DFT results

- Fe2BaSi2 in I4/mmm: DFT-HSE06 near-Fermi-level density of states (DOS, window half-width ≈ 0.2 eV) 0.418 states/eV per atom
- RhNbTaTi in F-43m, (110) surface plane, slab thickness = 4.5 Å: DFT-PBEsol (remark: doubtful) near-Fermi-level density of states (DOS, window half-width ≈ 0.2 eV) 0.878 states/eV per atom
- AlAg4Sc5 in P4/mmm, (110) surface plane, slab thickness = 9.6 Å: DFT (LDA) near-Fermi-level density of states (DOS, window half-width ≈ 0.2 eV) 1.062 states/eV per atom
- YRuSn2, (001) film, about 11 Å thick (on the ordered crystal's own axes), with Ga for the outermost Sn: DFT-PBEsol near-Fermi-level density of states (DOS, window half-width ≈ 0.2 eV) 0.638 states/eV per atom
- Cd2BaLi2Ge2 in R-3m: DFT-r2SCAN near-Fermi-level density of states (DOS, window half-width ≈ 0.2 eV) 0.219 states/eV per atom
- Mo3TaS4Se4 in Pm, atomically thin sheet, 2 layers thick: rVV10 near-Fermi-level density of states (DOS, window half-width ≈ 0.2 eV) 0.341 states/eV per atom
- ZnIrLa in P-6m2, (11-20) surface plane, slab thickness = 10.8 Å: r2SCAN+D3(BJ)-ATM+SOC near-Fermi-level density of states (DOS, window half-width ≈ 0.2 eV) 0.505 states/eV per atom
- GaMn4Hf5 in P4/mmm, (110) surface plane, slab thickness = 6.7 Å: HISS near-Fermi-level density of states (DOS, window half-width ≈ 0.2 eV) 0.491 states/eV per atom, spin polarization near the Fermi level -9.59 %, largest on-site spin moment 4.122 μB